First-principles data

[PBEsol+DMFT] Ca4Mn3Zn (Pmm2): largest lasting moment of a d shell in the paramagnet = 3.823 μB, largest instantaneous moment of a d shell = 3.869 μB
[PBEsol+DMFT] Co4FeMn2Ni5 (Pmm2), -1.5% biaxial strain in the (001) plane: largest lasting moment of a d shell in the paramagnet = 3.057 μB, largest instantaneous moment of a d shell = 3.345 μB
[PBEsol+DMFT] AgBa4NiO8 (Cmmm), +2% uniaxial strain along [100]: largest lasting moment of a d shell in the paramagnet = 0.121 μB, largest instantaneous moment of a d shell = 1.208 μB, mass enhancement of the quasiparticles = 1.127
[PBEsol+DMFT] LaNiRhSbSn (P4/nmm), -3% biaxial strain in the (100) plane: largest lasting moment of a d shell in the paramagnet = 0.155 μB, largest instantaneous moment of a d shell = 1.171 μB, mass enhancement of the quasiparticles = 1.159
[PBEsol+DMFT] NbSn3S5Se3 (Cm): largest lasting moment of a d shell in the paramagnet = 0.307 μB, largest instantaneous moment of a d shell = 1.668 μB, mass enhancement of the quasiparticles = 1.126
[PBEsol+DMFT] Cu4MnSn (R3m): largest lasting moment of a d shell in the paramagnet = 3.716 μB, largest instantaneous moment of a d shell = 3.814 μB
[PBEsol+DMFT] Co4AgRu5 (P4/mmm), -1% uniaxial strain along [100]: largest lasting moment of a d shell in the paramagnet = 0.449 μB, largest instantaneous moment of a d shell = 1.587 μB, mass enhancement of the quasiparticles = 1.562
[PBEsol+DMFT] N6TaTiZr4 (Amm2), +1% biaxial strain in the (100) plane: largest lasting moment of a d shell in the paramagnet = 0.058 μB, largest instantaneous moment of a d shell = 1.420 μB, mass enhancement of the quasiparticles = 1.037
[PBEsol+DMFT] OV2 (P-3m1): largest lasting moment of a d shell in the paramagnet = 0.294 μB, largest instantaneous moment of a d shell = 1.867 μB, mass enhancement of the quasiparticles = 1.482
[PBEsol+DMFT] Pt2Se10Sn2V (P-3m1): largest lasting moment of a d shell in the paramagnet = 2.413 μB, largest instantaneous moment of a d shell = 2.846 μB
[PBEsol+DMFT] AlIrSrTi (F-43m): largest lasting moment of a d shell in the paramagnet = 0.041 μB, largest instantaneous moment of a d shell = 1.684 μB
[PBEsol+DMFT] Au2GaPdSc4 (R-3m): largest lasting moment of a d shell in the paramagnet = 0.000 μB, largest instantaneous moment of a d shell = 0.735 μB, mass enhancement of the quasiparticles = 1.001
[PBEsol+DMFT] CoPt4Ni3 (I4/mmm), at 1.5 GPa: largest lasting moment of a d shell in the paramagnet = 1.362 μB, largest instantaneous moment of a d shell = 1.830 μB, mass enhancement of the quasiparticles = 2.012
[PBEsol+DMFT] FeNi4Pt2 (C2/m): largest lasting moment of a d shell in the paramagnet = 2.650 μB, largest instantaneous moment of a d shell = 2.859 μB
[PBEsol+DMFT] FeMoO6Pb2 (I4/m): largest lasting moment of a d shell in the paramagnet = 4.721 μB, largest instantaneous moment of a d shell = 4.749 μB
[PBEsol+DMFT] MgNi2Te3 (P6322), +0.8% biaxial strain in the (0001) plane: largest lasting moment of a d shell in the paramagnet = 0.236 μB, largest instantaneous moment of a d shell = 1.008 μB, mass enhancement of the quasiparticles = 1.616
[PBEsol+DMFT] Fe2GaInRh4 (P4/mmm): largest lasting moment of a d shell in the paramagnet = 2.939 μB, largest instantaneous moment of a d shell = 3.069 μB
[PBEsol+DMFT] BaRhO6I (P312): largest lasting moment of a d shell in the paramagnet = 0.000 μB, largest instantaneous moment of a d shell = 1.044 μB
[PBEsol+DMFT] AuMnS4Zr (Imma): largest lasting moment of a d shell in the paramagnet = 4.122 μB, largest instantaneous moment of a d shell = 4.238 μB
[PBEsol+DMFT] Al4Fe5Si (P4/mmm): largest lasting moment of a d shell in the paramagnet = 0.554 μB, largest instantaneous moment of a d shell = 1.713 μB, mass enhancement of the quasiparticles = 1.611
[PBEsol+DMFT] FeGe2Mn (Cmmm): largest lasting moment of a d shell in the paramagnet = 0.665 μB, largest instantaneous moment of a d shell = 2.018 μB, mass enhancement of the quasiparticles = 1.599
[PBEsol+DMFT] CrCuGa2Ir2Ti2 (Fmm2): largest lasting moment of a d shell in the paramagnet = 1.496 μB, largest instantaneous moment of a d shell = 2.398 μB, mass enhancement of the quasiparticles = 1.967
[PBEsol+DMFT] Al3Ni2Pt (P4/mmm): largest lasting moment of a d shell in the paramagnet = 0.031 μB, largest instantaneous moment of a d shell = 0.930 μB, mass enhancement of the quasiparticles = 1.099
[PBEsol+DMFT] NiO4V (Imma), -2.4% biaxial strain in the (001) plane: largest lasting moment of a d shell in the paramagnet = 0.915 μB, largest instantaneous moment of a d shell = 1.435 μB